- ordered Ga<sub>0.125</sub>Al<sub>0.875</sub>P [Pm], -1% uniaxial deformation along [010]: r2SCAN electron effective mass m* 0.33 m_e